Simulation summary

According to r²SCAN, ZnO (P63mc) with Ga on 1.39% of the Zn sites (5.9×10²⁰ cm⁻³) (periodic array of neutral dopants, at the undoped r2SCAN lattice, no spin-orbit coupling) (remark: the same calculation in HSE06 missed its lab check) has an εF − εv of 2.074 eV, an upward shift of the absorption onset energy of 0.929 eV, an electron optical effective mass of 0.395 m_e and an unscreened Drude plasma energy of 1.43 eV.
At the r²SCAN level, C2/m β-Ga2O3 with 2.78% Br-for-O substitution (1.6×10²¹ dopants per cm³) (periodic array of neutral dopants, site beside 3 Ga (1 of them tetrahedral), at the undoped r2SCAN lattice, no spin-orbit coupling) (remark: the same calculation in HSE06 missed its lab check; forms that distort the whole host were lower) shows an εF − εv of 4.227 eV, an upward shift of the absorption onset energy of 1.275 eV, an electron optical effective mass of 0.487 m_e and an unscreened Drude plasma energy of 2.12 eV.
At the TASK on r2SCAN geometries level, Zr-doped InGaZnO4 (R3m, 6.25% of Zn sites, 7.7×10²⁰ cm⁻³) (crystal with Ga and Zn in separate layers, periodic array of neutral dopants, at the undoped r2SCAN lattice, no spin-orbit coupling) (remark: the same calculation in HSE06 missed its lab check) shows an εF − εv of 3.994 eV, an upward shift of the absorption onset energy of 1.357 eV, an electron optical effective mass of 0.509 m_e and an unscreened Drude plasma energy of 2.04 eV.
At the r²SCAN level, Nb-doped InGaZnO4 (R3m, 6.25% of Zn sites, 7.7×10²⁰ cm⁻³) (crystal with Ga and Zn in separate layers, periodic array of neutral dopants, at the undoped r2SCAN lattice, no spin-orbit coupling) (remark: the same calculation in HSE06 missed its lab check; the band is ill-defined, so it's taken as rigid; dopant states pin the Fermi level, so the carrier count is an estimate) shows an εF − εv of 3.049 eV and an upward shift of the absorption onset energy of 1.308 eV.
At the TASK on r2SCAN geometries level, 3C-SiC:P (F-43m, [P] = 1.5×10²¹ cm⁻³, 3.12% of Si sites) (periodic array of neutral dopants, at the undoped r2SCAN lattice, no spin-orbit coupling) (remark: the same calculation in HSE06 missed its lab check) shows an εF − εv of 2.623 eV, an electron optical effective mass of 0.352 m_e and an unscreened Drude plasma energy of 2.43 eV.
At the LAK on r2SCAN geometries level, Zr-doped InGaZnO4 (R3m, 25% of In sites substituted, 3.1×10²¹ cm⁻³) (crystal with Ga and Zn in separate layers, periodic array of neutral dopants, at the undoped r2SCAN lattice, no spin-orbit coupling) (remark: the same calculation in HSE06 missed its lab check; the Fermi level is uncertain) shows an εF − εv of 3.920 eV and an upward shift of the absorption onset energy of 1.947 eV.
At the r²SCAN level, W-doped InGaZnO4 (R3m, 11.1% of Ga sites substituted, 1.4×10²¹ cm⁻³) (crystal with Ga and Zn in separate layers, periodic array of neutral dopants, at the undoped r2SCAN lattice, site symmetry m, no spin-orbit coupling) (remark: the same calculation in HSE06 missed its lab check; another form is close in energy, and other methods may prefer it) shows an εF − εv of 3.117 eV, an upward shift of the absorption onset energy of 1.369 eV, an electron optical effective mass of 0.484 m_e and an unscreened Drude plasma energy of 1.97 eV.
At the TASK on r2SCAN geometries level, GaN (space group P63mc) with 1.39% Ge occupancy of the Ga sites (6.1×10²⁰ Ge atoms per cm³) (periodic array of neutral dopants, at the undoped r2SCAN lattice, no spin-orbit coupling) (remark: the same calculation in HSE06 missed its lab check) shows an εF − εv of 3.875 eV, an upward shift of the absorption onset energy of 1.020 eV, an electron optical effective mass of 0.363 m_e and an unscreened Drude plasma energy of 1.52 eV.